{"compound": "LuUO4", "space_group": "R-3m", "method": "r²SCAN+U", "electron effective mass in the ab plane [m_e]": 7.2, "conduction-band effective mass along c [m_e]": 27}
{"compound": "C6H3N2SBr", "space_group": "P-1", "method": "r²SCAN+rVV10", "electron effective mass me* at 12° to [1−1−1] [m_e]": 4.6, "electron effective mass me* at 8° to [1−11] [m_e]": 6.4, "electron effective mass me* at 18° to [110] [m_e]": 13}
{"compound": "Cs2NiP2", "space_group": "Cmcm", "method": "r²SCAN+rVV10", "me*[100] [m_e]": 0.62, "conduction-band effective mass along c [m_e]": 0.79, "electron effective mass along [010] [m_e]": 0.88}
{"compound": "BaCdCl6In2", "space_group": "R-3", "method": "r²SCAN+rVV10", "electron effective mass in the ab plane [m_e]": 0.90, "conduction-band effective mass along c [m_e]": 0.62}
{"compound": "HgCdSe2", "space_group": "Cm", "method": "r²SCAN+rVV10", "electron effective mass along [010] [m_e]": 0.033, "electron effective mass in a direction tilted 6 degrees from the perpendicular to the ab plane [m_e]": 0.034, "electron effective mass at 6° from the a axis [m_e]": 0.037}
{"compound": "W2MoTe2Se4", "space_group": "P-6m2", "method": "r²SCAN+rVV10", "electron effective mass in the ab plane [m_e]": 0.34, "conduction-band effective mass along c [m_e]": 6.6}
{"compound": "vanadyl trifluoride (VOF3)", "space_group": "P212121", "method": "r²SCAN+rVV10", "me*[100] [m_e]": 14, "electron effective mass along [010] [m_e]": 25, "conduction-band effective mass along c [m_e]": 31}
{"compound": "Bi2O6ScY", "space_group": "R3", "method": "DFT (r2SCAN)", "electron effective mass in the ab plane [m_e]": 0.83, "conduction-band effective mass along c [m_e]": 0.67}